First-principles data

Compound, System, Functional, Bader charge on H for defect charge state q = +1 [e], Bader charge on H for defect charge state q = -1 [e]
sphalerite-type CdTe, substitutional hydrogen on the tellurium site, r2SCAN+rVV10, -0.40, -0.40